DFT results

## Pb2HfZrO6 [R-3, rhombohedral]
TASK results
electron effective mass: 0.42 m0

## HfTiZr2Se2O10 [Cm, monoclinic]
r²SCAN+D3(BJ) results
remark: doubtful
electron effective mass: 4.44 m0

## MoW3O12 [Cm]
r²SCAN+rVV10 results
remark: doubtful
electron effective mass: 0.59 m0

## TeSe2 [C2, monoclinic], isolated sheet, layer count 5
HISS results
electron effective mass: 0.51 m0

## La2WN4 [Fddd, orthorhombic]
r²SCAN results
electron effective mass: 0.44 m0

## Ca2AgAu3Ge2S4Se4 [P2, monoclinic]
TM results
electron effective mass: 0.33 m0

## Zn2SeTe [I-42d, tetragonal]
HSE06 results
electron effective mass: 0.12 m0

## Mg4HgPbSe4Te2 [Cm, monoclinic]
LDA results
remark: doubtful
electron effective mass: 0.21 m0